PBEsol (partly with r2SCAN force constants) + T-matrix and Boltzmann transport gives Pb on the Ga site (PbGa) in GaN (+1 charge state, excluding phonon scattering by free carriers, isotropic average) (remark: the same calculation in r2SCAN missed its lab check on dopants that give free carriers; the defect's scattering is probably a little low; from a small supercell, whose images affect the defect strongly) a κ_L at room temperature with 1 × 10¹⁷ defects/cm³ of 223 W/(m K), a lattice thermal conductivity (LTC) with 1 × 10^18 defects/cm^3 at room temperature of 216 W/(m K), a phononic thermal conductivity at room temperature with 1 × 10¹⁹ defects per cubic centimetre of 179 W/(m K), a κ_latt(300 K) at a defect concentration of 1×10²⁰ cm⁻³ of 94.5 W/(m K) and a lattice part of the thermal conductivity at room temperature with 1 × 10²¹ defects per cm³ of 29.8 W/(m K).